First-principles data

band alignment in G0W0 (on r²SCAN's bands) gives the (101) surface of Er2MgSe4 (space group Pnma) (against: water) (remark: about 1.5 eV less on a face of like energy) a height of the G0W0 conduction band minimum above the proton reduction level at pH 7 of 1.46 eV. band alignment in G0W0 (on r²SCAN's bands) predicts that the olivine Er₂ZnS₄(101) surface (remark: about 1.1 eV less on a face of like energy) has a height of the G0W0 conduction band minimum above the proton reduction level at pH 7 of 1.10 eV and a limiting overpotential available for splitting neutral water at the most stable facet from one-shot GW of 1.10 eV. band alignment in G0W0 (on r²SCAN's bands) gives the SrSm₂S₂F₄(001) surface (space group I4/mmm) (remark: about 1.6 eV more on a face of like energy) a height of the G0W0 conduction band minimum above the proton reduction level at pH 7 of -0.29 eV. band alignment in G0W0 (on r²SCAN's bands) gives the (001) surface of ErBiO3 (space group Ibca) (against: water) (remark: about 0.9 eV less on a face of like energy; a learned potential puts a cut that couldn't be used 0.12 J/m² lower) a height of the G0W0 conduction band minimum above the proton reduction level at pH 7 of 2.89 eV.